When the band of the Si-H stretch of SiH2 bonded to two Si (the higher in wavenumber of 2 such; one mode per cell) at the reacting site before the step Cl* + H* → HCl(g) (with one atom from each of two neighbouring top atoms that aren't dimerised (SiH-Cl and SiH-H); each site atom also has an outer H) on otherwise H-covered Si(001)-2×1 (2.4 nm² cell) is calculated with rev-vdW-DF2, the harmonic wavenumber is 2161 cm^-1.
When the Hf–Mg complex (HfSi–MgSi) in β-silicon nitride (charge -1, C1 but nearly Cs symmetry, local vibrational mode: the 2nd highest of 2, mostly of atoms other than the defect's Mg) is calculated with RPBE at r2SCAN's lattice, the harmonic wavenumber is 1190 cm^-1.
We ran r2SCAN+rVV10 on a gain peak (mostly the Ge-H stretch of GeH bonded to Ge and two Si) in the infrared difference spectrum (after less before, reacting groups only, field normal to the surface, 20 cm-1 line width) of the step Si-H* + MoO2Cl2 → Si-MoO2Cl* + HCl on Si0.5Ge0.5(100)-(2×1):H (one H bonded to each dimer atom) (cell area 1.2 nm²) (remark: one random arrangement of the alloy; the product may have lower forms) and found that its harmonic wavenumber is 2094 cm^-1.
When the band of the Si-O stretch of OH bonded to Si (mixed with the motion of the slab's own bonds; symmetric Si-O stretch of OH bonded to Si; 4 modes per cell) at the reacting site before the step O-H* + HfCl4 → O-HfCl3* + HCl on a-SiO2 surface at a coverage of 4.1 OH/nm² (cell area 1.5 nm²) is calculated with DFT (PBEsol) (remark: such values missed their lab check in r2SCAN+rVV10; one small patch, and a learned potential made the glass), the intensity-weighted average harmonic wavenumber is 942 cm^-1.
When the band of the symmetric C-H stretch of CH3 bonded to Si (the higher in wavenumber of 2 such; one mode per cell) at the reacting site after the step O-H* + SiMe2(NMe2)2 → O-SiMe2(NMe2)* + HNMe2 on hydroxylated monoclinic HfO2(-111), with 2.3 terminal OH and 2.3 bridging OH per nm² (1.3 nm² cell) is calculated with DFT (PBEsol) (remark: such values missed their lab check in r2SCAN+rVV10; the product may have lower forms), the harmonic wavenumber is 2949 cm^-1.
When gaseous RhOF2⁻ (triplet, anion of: difluorooxorhodium) is calculated with ωB97X-D3(BJ), the harmonic wave number ν̃ of vibration 1 of 6 in order of increasing energy is 127 cm^-1, the harmonic wave number ν̃ of vibration 2 of 6 in order of increasing energy is 192 cm^-1, the harmonic wave number ν̃ of vibration 3 of 6 in order of increasing energy is 206 cm^-1, the harmonic wave number ν̃ of vibration 4 of 6 in order of increasing energy is 486 cm^-1, the harmonic wave number ν̃ of vibration 5 of 6 in order of increasing energy is 506 cm^-1 and the harmonic wave number ν̃ of vibration 6 of 6 in order of increasing energy is 928 cm^-1.
When gaseous GeO2⁻ (doublet, anion of: germanium dioxide) is calculated with ωB97X-D3(BJ), the harmonic wave number ν̃ of vibration 1 of 3 in order of increasing energy is 256 cm^-1, the harmonic wave number ν̃ of vibration 2 of 3 in order of increasing energy is 816 cm^-1 and the harmonic wave number ν̃ of vibration 3 of 3 in order of increasing energy is 857 cm^-1.
We ran r2SCAN+rVV10 on the band of the O-H stretch of OH bonded to two Al (the higher in wavenumber of 2 such; 7 modes per cell) on hydroxylated α-Al2O3(0001) (15.3 bridging OH/nm²) (cell area 1.4 nm²) (remark: such values missed their lab check in r2SCAN+rVV10) and found that its intensity-weighted average harmonic wavenumber is 3865 cm^-1, its anharmonicity-corrected wavenumber (Morse model) is 3678 cm^-1 and its ν̃_harm with H replaced by ²H is 2814 cm^-1.
We ran r2SCAN meta-GGA on Ge on Ga's site next to Li on Ga's site in wurtzite GaN (P63mc) (charge -1, Cs symmetry, local vibrational mode: the 4th highest of 8, mainly a stretch of N-Li, in a phonon gap) (remark: its lab check passed, but had no case like this) and found that its harmonic wavenumber is 502 cm^-1, its harmonic vibrational wavenumber after ⁷Li → ⁶Li substitution of the defect Li atom is 513 cm^-1 and its ν̃_harm (¹⁴N → ¹⁵N at an N 2.02 Å from the defect Li) is 496 cm^-1.
We ran ωB97X-D3(BJ) on gaseous WSCl (name: chlorosulfidotungsten) and found that its harmonic wave number ν̃ of vibration 1 of 3 in order of increasing energy is 72 cm^-1, its harmonic wave number ν̃ of vibration 2 of 3 in order of increasing energy is 390 cm^-1 and its harmonic wave number ν̃ of vibration 3 of 3 in order of increasing energy is 578 cm^-1.
We ran r2SCAN+rVV10 on the band of the N-H stretch of weakly hydrogen-bonded NH bonded to three Al (6 modes per cell) on AlN(10-10) fully covered with Al–NH2 and N–H groups (one adsorbate per top-layer Al or N) (cell area 0.9 nm²) and found that its intensity-weighted average harmonic wavenumber is 3297 cm^-1 and its ν̃_harm with H replaced by ²H is 2408 cm^-1.
When Si on C's site next to interstitial O in 4H-SiC (P63mc) (4H polytype, charge 0, C1 symmetry, local vibrational mode: the 2nd highest of 3 found about its light atoms, an asymmetric Si-Si-Si stretch, in a phonon gap) is calculated with PBEsol at r2SCAN's lattice (remark: its lab check passed, but had no case like this; the structure changed as it relaxed), the harmonic wavenumber is 676 cm^-1.